DFT results

Crystal; Symmetry; System; Functional; Remark; Result
D022 Ni3Ta; -; -; HSE06; -; "DOS near EF (about ±0.2 eV) 0.260 states/eV per atom; ⟨vF⟩ 6.355 10⁵ m/s"
tetragonal Ag2Zn; I4/mmm; (100) biaxial strain, ε = +1.2%; WC; -; "DOS near EF (about ±0.2 eV) 0.284 states/eV per atom; ⟨vF⟩ 11.49 10⁵ m/s"
CGaMo2 MAX phase; P6_3/mmc; uniaxial strain ε = +2% along [1-100]; AM05; -; "DOS near EF (about ±0.2 eV) 0.565 states/eV per atom; strain energy 3.444 meV atom⁻¹; stress along the uniaxial loading direction (positive for tension) 4.399 GPa"
orthorhombic Al3RhRu3Ti; Amm2; -; BLYP; -; DOS near EF (about ±0.2 eV) 0.500 states/eV per atom
tetragonal Mn2Mo; I4/mmm; -; r2SCAN+rVV10; doubtful; "DOS near EF (about ±0.2 eV) 0.907 states/eV per atom; ⟨vF⟩ 2.790 10⁵ m/s; spin polarization P close to the Fermi level -42.75 %; largest single-site spin moment (m_max) 3.212 μ_B"
B2 CuPd; Pm-3m; -; MS-B86bl; -; "DOS near EF (about ±0.2 eV) 1.022 states/eV per atom; ⟨vF⟩ 3.085 10⁵ m/s"
orthorhombic GaPtSrZn2; Imm2; -; r2SCAN; -; "DOS near EF (about ±0.2 eV) 0.423 states/eV per atom; direction-averaged Drude plasma frequency 5.311 eV; orientation-averaged ρλ product 13.29 10⁻¹⁶ Ω m²"
monoclinic Ge4SiSn3; Cm; -; LDA; -; DOS near EF (about ±0.2 eV) 0.072 states/eV per atom
tetragonal Mo5Nb2Ta; I4/mmm; -; v2-sregTM; -; DOS near EF (about ±0.2 eV) 0.509 states/eV per atom
ZrNiSi; P4/nmm; -; r2SCAN; -; "DOS near EF (about ±0.2 eV) 0.548 states/eV per atom; direction-averaged Drude plasma frequency 3.104 eV; basal-plane Drude plasma energy ħω_p 3.411 eV; Drude ħω_p (c-axis component) 2.371 eV; orientation-averaged ρλ product 17.35 10⁻¹⁶ Ω m²; ab-plane ρ × λ 13.72 10⁻¹⁶ Ω m²"
monoclinic Ta2TiW2; C2/m; -; r2SCAN+SOC; -; DOS near EF (about ±0.2 eV) 0.975 states/eV per atom
hexagonal IrLaZn; P-6m2; uniaxial strain ε = +0.8% along [1-100]; LDA; -; "DOS near EF (about ±0.2 eV) 0.453 states/eV per atom; ⟨vF⟩ 4.234 10⁵ m/s; strain energy 0.067 meV atom⁻¹; stress along the uniaxial loading direction (positive for tension) 0.032 GPa"
HfPd3Zn2; P4/mmm; -; LDA; -; DOS near EF (about ±0.2 eV) 0.450 states/eV per atom
tetragonal AgCu2; P4/nmm; keeping the Cu2Sn lattice; PBEsol+SOC; -; DOS near EF (about ±0.2 eV) 0.291 states/eV per atom
tetragonal Co2FeIn4; I4/mmm; -; PBEsol+SOC; doubtful; "DOS near EF (about ±0.2 eV) 0.515 states/eV per atom; largest single-site spin moment (m_max) 1.609 μ_B; largest magnitude of the atomic orbital moment μL 0.072 μ_B"
rhombohedral N2ScTi; R-3m; -; SG4; -; "DOS near EF (about ±0.2 eV) 0.312 states/eV per atom; ⟨vF⟩ 5.993 10⁵ m/s; direction-averaged Drude plasma frequency 5.814 eV; basal-plane Drude plasma energy ħω_p 5.798 eV; Drude ħω_p (c-axis component) 5.847 eV; orientation-averaged ρλ product 9.707 10⁻¹⁶ Ω m²"
tetragonal Au2BaP4; I4/mmm; -; LDA (VWN); -; DOS near EF (about ±0.2 eV) 0.407 states/eV per atom
orthorhombic Cu3GeLa4; Pmm2; (001) biaxial strain, ε = +2.4%; HISS; -; DOS near EF (about ±0.2 eV) 0.843 states/eV per atom
cubic Laves phase Cr2Ti; -; +3% equibiaxial strain in (001), other strain components zero; HSE06; -; "DOS near EF (about ±0.2 eV) 0.344 states/eV per atom; strain energy 33.63 meV atom⁻¹; mean in-plane stress (negative in compression) 13.04 GPa"
tetragonal CuGeSiTa; P4/nmm; keeping the HfCuGeSi lattice; r2SCAN; -; DOS near EF (about ±0.2 eV) 0.234 states/eV per atom
Ca2AgPt3; R-3m; -; AM05; -; DOS near EF (about ±0.2 eV) 0.551 states/eV per atom
cubic AlLiMoOs; F-43m; (001) biaxial strain, ε = -2.4%; LDA; -; "DOS near EF (about ±0.2 eV) 0.130 states/eV per atom; strain energy 13.20 meV atom⁻¹; mean in-plane stress (negative in compression) -6.386 GPa"
CuAg2Al; I4/mmm; on the lattice of CuAg2In; PBEsol; -; "DOS near EF (about ±0.2 eV) 0.328 states/eV per atom; ⟨vF⟩ 10.58 10⁵ m/s"
NiCu2; P-3m1; +0.75% uniaxial strain along [11-20]; PBEsol; -; "DOS near EF (about ±0.2 eV) 0.594 states/eV per atom; ⟨vF⟩ 4.757 10⁵ m/s; strain energy 0.450 meV atom⁻¹; stress along the uniaxial loading direction (positive for tension) 1.631 GPa"
tetragonal AlRuTi; I4mm; sheared by +2.25% between the [110] and [001] axes; PBEsol; -; "DOS near EF (about ±0.2 eV) 1.052 states/eV per atom; ⟨vF⟩ 1.883 10⁵ m/s; spin polarization P close to the Fermi level -5.13 %; largest single-site spin moment (m_max) 0.346 μ_B; strain energy 2.282 meV atom⁻¹; stress in shear 2.123 GPa"
AlSc2Zr; P4/mmm; on the lattice of MgSc2Zr; HSE12s+SOC; -; "DOS near EF (about ±0.2 eV) 0.738 states/eV per atom; ⟨vF⟩ 3.000 10⁵ m/s"
orthorhombic Ba2Bi3; Immm; (001) biaxial strain, ε = -1%; r2SCAN+D3(BJ); -; "DOS near EF (about ±0.2 eV) 0.401 states/eV per atom; strain energy 2.155 meV atom⁻¹; mean in-plane stress (negative in compression) -0.906 GPa"
ZnTaN2; I41/amd; on the lattice of MgTaN2; HSE06; -; DOS near EF (about ±0.2 eV) 0.168 states/eV per atom
hexagonal Be5Hf; P6/mmm; -; LDA+SOC; -; DOS near EF (about ±0.2 eV) 0.259 states/eV per atom
orthorhombic CNNbW; Amm2; -; r2SCAN+SOC; -; DOS near EF (about ±0.2 eV) 0.111 states/eV per atom
tetragonal GeSiV; I4mm; -; PBEsol; -; "DOS near EF (about ±0.2 eV) 0.416 states/eV per atom; ⟨vF⟩ 4.882 10⁵ m/s; Hill-averaged shear modulus GH 127.2 GPa; E_VRH 303.3 GPa; C11 250.6 GPa; C12 146.5 GPa"
CdI2-type HfTe2; -; -; LDA; -; "DOS near EF (about ±0.2 eV) 0.317 states/eV per atom; ⟨vF⟩ 5.546 10⁵ m/s"